Calculated properties

## O vacancy with added SH near the a-HfO2/a-In2O3 interface, 0.6 Å into the amorphous In2O3 from interface 1
HSE06 results
remark: one site in one model; the passivant doesn't stay bonded at the defect; its depth differs with its charge; this method missed its lab check
isotropic S-33 hyperfine coupling of the atom with the most spin (charge state +6): 40.3 MHz

## amorphous ternary oxide containing gallium and zinc in a mole ratio of 2 to 1, Ga atom (bonded to 4 O; 3.51 Å from the defect) at an O vacancy (charge +2; the missing O was bonded to 2 Ga and 1 Zn; nearest metals Ga at 1.8 Å, Zn at 2.3 Å, Ga at 2.4 Å, Ga at 3.1 Å and Ga at 3.1 Å)
r2SCAN results
remark: such values missed their lab check; a learned potential made the glass
quadrupole coupling C_Q of ⁷¹Ga: 26.8 MHz
field-gradient asymmetry η: 0.66

## interstitial H near the interface of Si3N4 on GaN(1-100), 3.4 Å into the amorphous Si3N4 from interface 2, bonded to 1 N at charge +1, bonded to 1 Si at charge -1
HSE06 results
remark: one site in one model; a metastable level; the H stays a proton, with its electrons on the stack's own atoms; this method missed its lab check
transition level above valence band of GaN (0/-1): 2.76 eV
transition level below conduction band of GaN (0/-1): 0.45 eV
transition level above valence band of amorphous Si3N4 (0/-1): 1.80 eV
transition level below conduction band of amorphous Si3N4 (0/-1): 2.64 eV

## gaseous NbCl4(OiPr), name: tetrachloro(isopropoxo)niobium
ωB97M-V//ωB97X-D3(BJ) results
remark: not checked against measurements
vertical ionization energy: 10.56 eV
vertical electron affinity: 1.93 eV
adiabatic electron affinity: 2.96 eV
anion vertical detachment energy: 3.21 eV

## Rh(111) (clean surface), ordered monolayer of the carboxylic acid C7H6O2 (R-COOH → RCOO* + ½ H2, R = phenyl), 3.22 molecules per nm², 1 per cell
rev-vdW-DF2 results
mean number of bonds to the surface: 2 per molecule
mean bond length from the molecule's O to the surface's Rh: 2.07 Å

## lone Co adatom on the Zn-alloyed Cu(111) surface, with Zn in 25% of top-layer sites
RPBE results
remark: not checked against measurements; the added element's arrangement is assumed
hopping diffusion barrier in the easiest direction: 0.208 eV

## theta-Al2O3 in C2/m, Mg on Al's site, charge +1, spin 1, on the Al site with 6 O at a mean 1.93 Å, about Cs symmetry, nucleus: Al with 4 O at 1.73 to 1.83 Å, 1.83 Å from the atom with the most spin, mean of 2 alike
DD-PBE0 on HSE06 geometries results
quadrupole coupling eQVzz/h of ²⁷Al: 10.7 MHz
net spin on the atom (in its Voronoi cell): -0.003 electrons

## cubic Y2O3, F–F defect pair (F_{O}–F_{O}), charge -1, spin 1/2, about C1 symmetry, nucleus: O with 4 Y at 2.22 to 2.29 Å, 4.06 Å from the atom with the most spin
HSE06 results
net p spin on the atom (in its PAW sphere): 0.012 electrons

## wurtzite ZnO(0001) capacitor with short-circuited Cu(111) electrodes, 8 cation planes thick, fcc Cu strained to fit the film, abrupt single-domain model
PBEsol with a finer k-mesh on r2SCAN+rVV10 geometries results
remark: the same calculation in r2SCAN+rVV10 missed its lab check; sensitive to the k-mesh; a band edge is near the Fermi level in r2SCAN+rVV10, so carriers may spill into the film; includes any change in the interface's bonding
change in the electron barrier on polarization switching (pointing away from the electrode minus toward it): -0.27 eV

## reaction Zr(CH3)(Cp)* → Zr(Cp)* + CH3* on Al-terminated D023-ZrAl3(110)
r2SCAN+rVV10//rev-vdW-DF2 results
remark: this method puts whole depositions too far uphill
reaction energy (each species adsorbed separately): 0.01 eV

## AuAl2 in Fm-3m, free-standing 1.49 nm thick (110) film, 7 atomic layers, 300 K, current along [1-10]
PBEsol + non-self-consistent spin-orbit coupling on rescaled r2SCAN geometries results
remark: not checked against measurements
ballistic conductance per width: 11.4 G₀/nm
ballistic conductance per cross-sectional area: 0.596 ×10¹⁵ S/m²
ratio to the bulk's ballistic conductance per area: 0.896
ratio to the bulk's conductivity (at the same constant relaxation time): 0.703

## CF adsorbed on silicon (100)-(2×1) with one OH and one H on every dimer, the OH groups lined up on the same side of the row, coverage 0.85 per nm², intact
r2SCAN+rVV10 results
remark: the surface is metastable, as it has a lower form; at best metastable, as a reacted form is lower in r2SCAN+rVV10
net Bader charge on the adsorbate: -1.17 e
vacuum level shift on adsorption: 0.33 eV
magnitude of the adsorbate's Hirshfeld spin moment: 0.67 μB

## otherwise Cl-covered Ge(001)-2×1, reaction SnH4(g) → SnH3* + H* (dissociative adsorption) at the two atoms of one dimer (bare Ge and bare Ge), 2.56 nm² cell
HSE06-D3(BJ)//r2SCAN+rVV10 with a ωB97M-V cluster correction results
remark: not checked against measurements
adsorption energy before reaction (negative if bound): -0.95 eV
reaction energy (from the separated reactants to the product): -2.23 eV

## aqueous cleavage of the Si-N bond of SiCl(OH)2-NHSiH3 (a cluster model of nitride with leftover Cl) by F⁻, 3 further explicit waters, etchant at 1 mol/L, associative path
PBE0-D3(BJ)/SMD//B3LYP-D4 results
remark: this method missed its lab check; the change with temperature is unreliable; ωB97M-V's Si-N barriers are far below those from measured etch rates
log10 of the Eyring rate per bond in s⁻¹ (80 °C, 1 mol/L of etchant): 1.9

## diamond (C), substitutional Se impurity, charge +1, 1 unpaired electron, no free-carrier scattering
HSE06 (partly with r2SCAN force constants) + T-matrix and Boltzmann transport results
remark: the same calculation in r2SCAN missed its lab check on dopants that give free carriers; leaves out scattering by the defect's spin or reorientation; from a small supercell, whose images affect the defect strongly
lattice thermal conductivity at 300 K (1e17 defects/cm³): 2560 W/(m K)
lattice thermal conductivity at 300 K (1e18 defects/cm³): 2240 W/(m K)
lattice thermal conductivity at 300 K (1e19 defects/cm³): 1300 W/(m K)
lattice thermal conductivity at 300 K (1e20 defects/cm³): 397 W/(m K)

## amorphous In-Ga oxide (In:Ga = 1:5), O atom (neighbours Ga at 1.86 Å (which has 4 O), Ga at 1.92 Å (3 O), Ga at 1.98 Å (5 O); 2.4 Å from the defect) at an O vacancy (charge 0; the missing O was bonded to 1 In and 2 Ga; nearest metals In at 1.4 Å, Ga at 1.5 Å, Ga at 2.5 Å, In at 3.4 Å and Ga at 3.6 Å)
r2SCAN with half a core hole results
remark: such values missed their lab check; a learned potential made the glass
shift of the onset of the O K-edge absorption (relative to the same atom without the defect): -0.22 eV
shift of the centroid of the O K-edge absorption (relative to the same atom without the defect): -0.22 eV